DFT results

Compound, Symmetry, Case, Method, Remark, Result
Ba3Si2B6O16, P-1, P-for-Si substitution (PSi), r²SCAN with HSE06 band edges, further charges may be stable, (+/-) level relative to the valence band maximum 5.07 eV; (+/-) level's depth below the conduction band minimum 2.30 eV
cubic ZnIn2S4, Fd-3m, S self-interstitial (S_i), r²SCAN with HSE06 band edges, further charges may be stable, (4+/3+) level relative to the valence band maximum 0.21 eV; (4+/3+) level's depth below the conduction band minimum 2.15 eV; (3+/2+) level relative to the valence band maximum 0.37 eV; (3+/2+) level's depth below the conduction band minimum 1.99 eV; (2+/0) level relative to the valence band maximum 0.85 eV; (2+/0) level's depth below the conduction band minimum 1.51 eV
MgCN2(01-12) surface, R-3m, "N termination above MgC, from the bulk band edges", r2SCAN, -, conduction band minimum below the vacuum level 1.3 eV
double perovskite Sr2MgWO6, I4/m, "F-for-O substitution (FO), site 8h at 0.22 0.29 0", r²SCAN with HSE06 band edges, further charges may be stable, 300 K emission peak width (FWHM) for capture of a VBM hole by the 0 charge state 0.69 eV
Ba3Sb2O, Pbam, "(010) surface, ending in Ba over O", r²SCAN+rVV10, -, depth of empty surface states below the conduction band minimum 0.11 eV; tensile surface stress τ averaged over in-plane directions 0.4 N/m
SrCoGa4(101) surface, Pmma, "Ga termination above Sr and, on the other side, Sr termination above Ga", r2SCAN, -, avg. surface energy γs 1.14 J/m2; mean direction-averaged surface stress (tensile positive) 0.7 N/m
AgAl3As2Se2, P-4m2, H interstitial (H_i), HSE06, -, (+/-) level relative to the valence band maximum 1.05 eV; (+/-) level's depth below the conduction band minimum 1.02 eV
Tb4Fe3B6(110) surface, C2/m, "half a plane of B termination above Tb, Tb, 2 B and Fe", r2SCAN, -, tensile surface stress τ averaged over in-plane directions 2.3 N/m